| compound | symmetry | system | theory | remark | result |
|---|---|---|---|---|---|
| ordered In0.25Al0.75As0.25Sb0.75 | Pm | neutral Sb vacancy (next to 2 Al and 2 In), 32-atom cell | HSE06 | - | computed max. energy gap near E_F 0.546 eV; computed energy separation between the highest filled and lowest empty states 0.000 eV; total spin moment m_s of the cell 1 Bohr magnetons; highest spin magnetic moment among all atomic sites 0.057 Bohr magnetons |
| CdHg3Se3S | R3m | - | PET-MAD-S 1.6 (machine-learned potential) | - | ΔH_f -0.38 eV per atom |
| Ti5V3Al2N6 | P3m1 | Mn substituting for V (site 1 of 3), 11.1% Mn | r2SCAN | doubtful | length of lattice vector a 2.958 angstrom |
| KScIn2Br6 | R3 | - | AM05 | - | computed max. energy gap near E_F 2.437 eV; computed energy separation between the highest filled and lowest empty states 2.437 eV |
| HfWC | P31m | Nb substituting for W, 16.7% Nb | HSE06 | - | near-Fermi-level density of states (DOS, window half-width ≈ 0.4 eV) 0.387 states/eV per atom |
| MoS2Se2V | P-6m2 | neutral vanadium antisite on the Mo site, 24-atom cell | r2SCAN+D3(BJ) | - | mean outward NN displacement Δr around the defect -0.050 angstrom; maximum host-atom displacement 0.050 angstrom |
| molybdenum pentafluoride | C2/c | neutral F vacancy (site 2 of 3), 36-atom cell | r2SCAN | - | total spin moment m_s of the cell 7 Bohr magnetons; highest spin magnetic moment among all atomic sites 1.054 Bohr magnetons |
| CuGaNSr | P4/nmm | - | r2SCAN+SOC | doubtful: it includes the strain energy of another functional's geometry | ΔH_f -0.51 eV per atom |
| Bi2LuO8Y | C2 | - | SevenNet-0 (machine-learned potential) | - | ΔH_f -2.04 eV per atom |
| AuSbSr2 | Fm-3m | (110) slab, 5.5 Å film | HSE06 | - | computed minimum vertical band gap 1.082 eV |
| Li3SbNi2O6 | C2/m | neutral Ni vacancy, 36-atom cell, from the pure elements | HSE06 | doubtful: it includes the strain energy of another functional's geometry | defect formation energy 5.17 eV |
| AuCoS2 | R-3m | - | PBEsol | - | volume per atom 16.4 Å^3/atom |
| C2MoNb2Ta | P3m1 | Mn replacing Ta, 1 in 4 | PBEsol | - | near-Fermi-level density of states (DOS, window half-width ≈ 0.4 eV) 0.441 states/eV per atom; spin polarization P close to the Fermi level 1.26 %; total spin moment m_s of the cell 1.695 Bohr magnetons; highest spin magnetic moment among all atomic sites 1.674 Bohr magnetons |
| InNTi3 | R-3m | Se replacing N, 1 in 7 | LDA | doubtful: it includes the strain energy of another functional's geometry | energy of substitution 4.38 eV |
| Ca3La5Se8 | R-3m | neutral Ca antisite on the Se site (next to 3 Ca and 3 La), 32-atom cell | HSE06 | - | near-Fermi-level density of states (DOS, window half-width ≈ 0.4 eV) 0.369 states/eV per atom |
| Nb2O5 | P-1 | Ga substituting for Nb, 1 in 8 | r2SCAN | - | total spin moment m_s of the cell 2 Bohr magnetons; highest spin magnetic moment among all atomic sites 0.992 Bohr magnetons |
| InLi3Nb4Ru8 | Pm-3m | - | r2SCAN | - | near-Fermi-level density of states (DOS, window half-width ≈ 0.4 eV) 0.781 states/eV per atom; energy of mixing ΔE_mix (reference states: NbRu2Li and NbRu2In, both in space group Fm-3m) 31.17 meV per atom |
| AsBa2 | Pnma | neutral Ba vacancy (9-fold site), 24-atom cell, As-rich | LDA | doubtful: it includes the strain energy of another functional's geometry | defect formation energy -0.37 eV |
| Ca2MnSe4Sn | P2/m | neutral Mn vacancy, 32-atom cell, from the pure elements | PET-OMat-S (machine-learned potential) | - | defect formation energy 0.84 eV |
| C4Nb3Ti5 | Cm | neutral C vacancy (site 3 of 3), 24-atom cell | LDA | - | near-Fermi-level density of states (DOS, window half-width ≈ 0.4 eV) 0.743 states/eV per atom |
| Ag2CSc2 | - | (11-20) film, about 10 Å thick (on the ordered crystal's own axes) | HSE06 | doubtful: this k-mesh is coarse for a metal | vacuum work function 2.98 eV |
| CsTe4 | P21/c | neutral Te vacancy (site 2 of 4), 40-atom cell, Cs-rich | HSE06 | doubtful: it includes the strain energy of another functional's geometry | defect formation energy 0.00 eV |
| GeMn3Nb2 | P63/mmc | - | PBEsol+SOC | - | magnetic moment per atom 0.51 μ_B/atom |
| AsBa2MgSb | - | (100) film, about 10 Å thick (on the ordered crystal's own axes), with Sr for the outermost Ba | HSE06 | - | CBM depth below vacuum 2.65 eV |
| Cu2GeHgS3Te | Cm | (010) slab, 4.0 Å film | PBEsol | - | CBM depth below vacuum 4.39 eV |
| Ca2InMgO | P4/mmm | - | LDA | - | ΔH_f -1.47 eV per atom |
| SnSi3 | Pmmn | - | r2SCAN | - | computed energy band gap 0.49 eV |
| BaPtAl6 | P4/mmm | - | WC | - | near-Fermi-level density of states (DOS, window half-width ≈ 0.4 eV) 0.291 states/eV per atom |
| Pd2NiGe4 | R-3m | (10-11) surface, 9.9 Å film | r2SCAN+rVV10 | - | near-Fermi-level density of states (DOS, window half-width ≈ 0.2 eV) 0.414 states/eV per atom |
| CsNbSe3TeTl2 | Cm | - | PET-OMat-S (machine-learned potential) | - | volume per atom 38.0 Å^3/atom |
| C3NTi2V2 | R-3m | neutral vanadium vacancy, 32-atom cell | HSE06 | - | near-Fermi-level density of states (DOS, window half-width ≈ 0.4 eV) 0.227 states/eV per atom |
| Al2AsB3P4 | R3m | (11-20) slab, 5.2 Å film | LDA | doubtful: it includes the strain energy of another functional's geometry | E_surf 1.10 J/m2 |